First-principles data

Q: What does LDA give for ordered In0.625Al0.375N in Pm?
A: The theoretical maximum gap around the Fermi energy is 0.872 eV and the theoretical E_gap (HOMO-LUMO) is 0.872 eV.

Task: estimate the B1WC result for a neutral Al-site vacancy (site 2 of 3) in Al5GaP6 in R3 (periodic cell with 48 atoms).
Answer: theoretical maximum gap around the Fermi energy 1.415 eV, theoretical E_gap (HOMO-LUMO) 0.949 eV, total magnetization of the cell 3 μB and largest single-site spin moment (m_max) 0.259 μB

Task: estimate the DSH result for Ag2B2S3Se in C2.
Answer: theoretical maximum gap around the Fermi energy 2.998 eV and theoretical E_gap (HOMO-LUMO) 2.998 eV

When BP (phase not stated) is measured, the band gap is 2.1 eV (indirect, approximate).
Q: What does HSE06 give for wurtzite BP?
A: The theoretical maximum gap around the Fermi energy is 1.703 eV and the theoretical E_gap (HOMO-LUMO) is 1.703 eV.

Q: What does HSE06 give for Cs3H2F in Immm?
A: The theoretical maximum gap around the Fermi energy is 3.833 eV and the theoretical E_gap (HOMO-LUMO) is 3.833 eV.

Task: estimate the HSE12 result for Ag3Rb3SbSe8 in P1 (near configuration).
Answer: theoretical maximum gap around the Fermi energy 1.029 eV and theoretical E_gap (HOMO-LUMO) 1.029 eV

Task: estimate the HSE06 result for a Sb-for-Si substitution (6-fold site) in ordered SnGe0.5Si1.5N4 in C2/m (1 of 6 replaced).
Answer: theoretical maximum gap around the Fermi energy 1.800 eV and theoretical E_gap (HOMO-LUMO) 0.000 eV

Q: What does GW (G₀W₀@r2SCAN) give for an Al-for-Sn substitution in SnLiBr3 in R3c (1 of 8 replaced)?
A: The theoretical maximum gap around the Fermi energy is 3.033 eV and the theoretical E_gap (HOMO-LUMO) is 3.033 eV.